Compound; System; Theory; Valence band maximum below the vacuum level [eV]
orthorhombic lanthanum scandate; (001) facet, 8.5 Å film; DFT (PBEsol); 5.72